{"compound": "clean Ge(001)-2×1", "system": "reaction SiH3CH3(g) → SiH2CH3* + H* (dissociative adsorption; SiH2CH3 goes to the Ga atom and H to the Ge atom) at the two atoms of one dimer (bare Ge and bare Ga), 2.56 nm² cell", "method": "RPBE//r2SCAN+rVV10", "remark": "not checked against measurements; one fragment hasn't reached its own site; other bonds change too", "reaction energy (from the separated reactants to the product) [eV]": 0.61}
{"compound": "rock-salt Al0.67Sc0.33N with 6.25% Ge substitution and 2.08% compensating cation vacancies (both per cation site)", "system": "fully relaxed Al28Sc16Ge3N48 supercell, one special quasi-random structure", "method": "DFT-LDA", "remark": "the same calculation in r2SCAN+rVV10 missed its lab check", "energy relative to the wurtzite phase [meV per formula unit]": 24.6}